Relaxed structures from a DFT study of the recoil ejection of HfF from the surface of initially bare monoclinic HfO2(-111), then modified (added HF: 3.1 per nm²)

They can include metastable forms, forms that only their symmetry keeps from distorting, and reference structures, such as a clean host or a free molecule. Many lattices were held, and may come from another functional. Learned potentials proposed many of the starting structures, and made any amorphous part.

A slab (4 F, 4 H, 36 Hf and 72 O atoms), relaxed in r2SCAN with the first 36 atoms held:
116
Lattice="11.8704 0 0 -4.9449 11.0328 0 0 0 23.9" pbc="T T F"
O 7.925 3.174 2
O 2.319 6.852 2
O -3.286 10.529 2
O 10.59 0.415 2.448
O 4.985 4.093 2.448
O -0.62 7.771 2.448
O 4.385 0.5 2.553
O -1.22 4.177 2.553
O 5.045 7.855 2.553
O 8.164 0.628 2.949
Hf 9.442 2.306 2.904
O 2.559 4.306 2.949
Hf 3.837 5.984 2.904
O -3.046 7.983 2.949
Hf -1.768 9.662 2.904
O 1.771 1.988 3.136
O 8.036 5.665 3.136
O 2.431 9.343 3.136
Hf 3.791 2.556 3.16
Hf -1.815 6.234 3.16
Hf 4.451 9.911 3.16
Hf 6.25 0.095 3.445
Hf 0.579 0.316 3.425
Hf 0.645 3.773 3.445
Hf 6.844 3.994 3.425
Hf 6.91 7.45 3.445
Hf 1.239 7.671 3.425
O 5.826 2.099 3.943
O 0.221 5.776 3.943
O 6.486 9.454 3.943
O -0.571 2.208 4.154
O 5.695 5.886 4.154
O 0.089 9.564 4.154
O 8.513 3.061 4.492
O 2.908 6.738 4.492
O -2.697 10.416 4.492
O 3.736 2.907 5.106
O -1.874 6.574 5.125
O 4.382 10.229 5.131
O 6.633 0.138 5.489
O 1.025 3.834 5.484
O 7.304 7.536 5.508
O 0.23 0.257 5.722
O 6.512 3.976 5.744
O 0.899 7.636 5.72
Hf 5.503 2.032 6.021
Hf -0.114 5.698 6.038
Hf 6.131 9.376 6.025
O 4.23 0.429 6.212
Hf -0.294 2.234 6.247
O -1.378 4.09 6.237
O 4.877 7.784 6.238
Hf 5.997 5.958 6.327
Hf 0.368 9.593 6.268
Hf -2.665 10.877 6.447
O 9.638 1.658 6.511
Hf 8.527 3.491 6.476
Hf 2.929 7.173 6.493
O -1.578 9.047 6.521
O 4.067 5.365 6.572
Hf 8.355 0.113 6.749
Hf 2.769 3.799 6.7
Hf -2.786 7.449 6.768
O 1.784 1.825 7.015
O 8.1 5.514 7.077
O 2.41 9.171 7.092
O 7.218 1.908 7.212
O 1.647 5.607 7.223
O -3.998 9.279 7.29
O 4.476 2.886 7.563
O -1.073 6.596 7.579
O 5.16 10.263 7.62
O -0.264 2.562 8.269
O 6.126 6.449 8.333
O 0.333 9.967 8.33
O 8.832 3.475 8.584
O -2.361 10.929 8.562
O 3.216 7.248 8.675
O 7.981 0.026 8.841
O 2.406 3.659 8.777
O -2.973 7.472 8.953
Hf 1.484 1.728 9.165
Hf 7.73 5.362 9.189
Hf 2.096 9.037 9.213
Hf -3.71 9.397 9.348
O 6.467 3.818 9.356
Hf 7.606 1.998 9.509
Hf 4.485 3.26 9.501
O 0.031 4.968 9.478
Hf 2.049 5.605 9.476
O 0.227 0.159 9.58
Hf -1.043 6.638 9.645
O 0.903 7.401 9.636
Hf 5.105 10.598 9.573
O 5.643 1.442 9.696
Hf -1.274 3.38 9.77
Hf -0.626 10.975 9.784
O 4.089 5.208 9.939
O 6.331 8.85 9.884
Hf 4.978 7.2 9.994
O 9.672 1.522 10.099
O 3.241 1.723 10.247
O 3.864 9.104 10.226
O 9.524 5.157 10.25
O -2.114 9.689 10.711
O 0.441 2.661 10.803
O 6.795 6.277 10.771
O 0.863 9.905 10.836
H 0.955 3.367 11.246
F 1.815 5.078 11.346
H -1.826 8.931 11.277
F 7.588 2.473 11.383
F -1.19 7.49 11.449
H 0.709 9.288 11.565
H 6.802 6.063 11.711
F 4.572 7.098 11.87
